- wurtzite AlN with Ca on 16.7% of the cation sites and Zr on 16.7% of the cation sites, (0001) film at 0% biaxial strain, one quasi-random Al32Ca8Zr8N48 cell, uniform polarization reversal through the layered hexagonal structure: PBEsol (remark: the same calculation in r2SCAN+rVV10 missed its lab check; real films switch at far lower fields) intrinsic switching field from the maximum slope of the energy path, forward 24.2 MV/cm, theoretical intrinsic coercivity from the steepest slope of the polarization-reversal path, backward 24.4 MV/cm
- atomic Cl adsorbate on Si-terminated IrSi(011), indexed with b < a < c, with a preadsorbed F density of 12.7 per nm², slab cell with a surface area of 1.57 nm²: rev-vdW-DF2 (remark: this method missed its lab check on clean surfaces; the surface itself rearranges; the layer rearranges into a lower form than its reference; an adsorbed state may be short-lived; the search may have missed a lower arrangement of the layer; may include a further rebuilding of the surface; the layer is metastable) ΔE_ads (negative for stable adsorption) -2.13 eV, weakening of adsorption relative to the clean surface (positive if weaker) 1.51 eV
- an adatom of Si on free-standing monolayer 1T-HfS2: HSE06 (remark: the carrier is lower when delocalised; such values missed their lab check) (0/-) acceptor level above the valence band 2.34 eV, (0/-) acceptor level below the conduction band -0.15 eV, ε(0/-1) vs. vacuum -4.72 eV
- F-43m InSb host with cadmium incorporated at 3.12% of the indium lattice positions (4.5×10²⁰ cm⁻³), neutral dopant repeated periodically, cell clamped at the dopant-free r2SCAN+rVV10 lattice, SO coupling ignored: r2SCAN (remark: not checked against measurements) rms hole–impurity matrix element times supercell volume at momentum transfer 0.48 Å⁻¹, 0.25 eV from the band edge 50 eV Å³